DFT-r2SCAN predicts that Sr2ScNbO6 in P21/c has a bulk modulus B of 162 GPa.
DFT-r2SCAN predicts that Ga3 Mg4 Pd1 in #25 has a rigidity modulus of 25.9 GPa, an elastic modulus of 68.1 GPa, a ν of 0.31, a density ρ of 4.71 g/cc, an inverse volume compressibility of 55.7 GPa and a Ranganathan–Ostoja-Starzewski anisotropy index of 3.0.
DFT-r2SCAN predicts that Ge2 N2 O1 in #44 has a formation energy relative to the convex hull of 31 meV/atom, an atomisation energy per atom of 4.66 eV atom⁻¹ and a density ρ of 4.56 g/cc.
DFT-r2SCAN predicts that ordered ScTe0.2Se0.8 in #71 has a visible light transmission (VLT) through a 10 nm film of 80 %, a bandwidth of hyperbolic dispersion of 0.00 eV and an average imaginary part of the interband relative permittivity (800–2500 nm) of 8.3.